{"compound": "orthorhombic ordered BaPdTe0.75Se0.25", "space_group": "Imm2, orthorhombic", "method": "r2SCAN", "d_max from Te to its first coordination shell [angstrom]": 2.746}